Formula & System & Method & Result \\
\hline
vapor-phase protonolysis of Hf(N(CH$_{3}$)$_{2}$)4 with H$_{2}$O$_{2}$, yielding Hf(N(CH$_{3}$)$_{2}$)3(OOH) + HN(CH$_{3}$)$_{2}$ & - & ωB97X-D3(BJ) & Hf-O distance (new bond in the first product) 2.06 Å; Hf-O Mayer bond order (new bond in the first product) 1.12; Hirshfeld charge on the Hf in the first product 0.69 e; H-N distance (new bond in the second product) 1.01 Å; H-N Mayer bond order (new bond in the second product) 0.98 \\
reactant complex of the gas-phase reaction Hf(CH3O)(MeCp)2(CH3) + HOSiH2OSiH2OH → Hf(OSiH2OSiH2OH)(MeCp)2(CH3) + CH3OH & singlet; path: proton relay through the neighboring OH; second reactant: a molecular model of a pair of neighbouring silanols; surface modeled: silica & ωB97X-D3(BJ) & Hf-O distance (bond that the reaction forms) 3.93 Å; Hf-O Mayer bond order (bond that the reaction forms) 0.04; H-O distance (shorter bond that the reaction forms) 1.77 Å; H-O Mayer bond order (shorter bond that the reaction forms) 0.06; H-O distance (longer bond that the reaction forms) 3.30 Å; H-O Mayer bond order (longer bond that the reaction forms) 0.00 \\
fourth transition state in the aqueous cleavage of the Hf-O bond of Hf(OH)3-OHf(OH)3 (a cluster model of HfO2) by H2O2 (keeping its O-O bond) & 3 further explicit waters, etchant at 1 mol/L, a path on which the metal first binds the new group; at this point: Hf-O breaks & B3LYP-D4/C-PCM & Hf-O distance (bond to the leaving group) 3.179 Å; magnitude of the imaginary frequency 98 cm-1 \\
second transition state in the aqueous cleavage of the Hf-O bond of Hf(OH)3-OAl(OH)2(H2O) (a cluster model of doped or mixed HfO2) by H3PO4 & 3 further explicit waters, etchant at 1 mol/L, a path on which the metal first binds the new group; at this point: Hf-O breaks & B3LYP-D4/C-PCM & Hf-O distance (bond to the leaving group) 3.052 Å; magnitude of the imaginary frequency 100 cm-1 \\
the third transition state in the aqueous cleavage of the Hf-O bond of Hf(OH)3-OHf(OH)3 (a cluster model of HfO2) by HF & 4 further explicit waters, etchant at 1 mol/L, a path on which the metal first binds the new group; at this point: Hf-O breaks & B3LYP-D4/C-PCM & Hf-O distance (bond to the leaving group) 2.834 Å; magnitude of the imaginary frequency 105 cm-1 \\
the first transition state in the aqueous cleavage of the Hf-O bond of Hf(OH)F2-OHf(OH)3 (a cluster model of HfO2) by HF & 3 further explicit waters, etchant at 1 mol/L, a path on which the metal first binds the new group; at this point: Hf-F forms and H transfer & B3LYP-D4/C-PCM & Hf-O distance (bond to the leaving group) 2.164 Å; magnitude of the imaginary frequency 54 cm-1; Hf-F distance (forming bond) 3.358 Å; angle between the forming bond and the bond to the leaving group 88 degrees \\
gas-phase ligand exchange via proton transfer HfCl$_{4}$ + CH$_{3}$CH(CH$_{3}$)OH → Hf(CH$_{3}$CH(CH$_{3}$)O)Cl$_{3}$ + HCl & - & ωB97X-D3(BJ) & Hf-O distance (new bond in the first product) 1.87 Å; Hf-O Mayer bond order (new bond in the first product) 1.19; Hirshfeld charge on the Hf in the first product 0.70 e; H-Cl distance (new bond in the second product) 1.28 Å; H-Cl Mayer bond order (new bond in the second product) 0.99 \\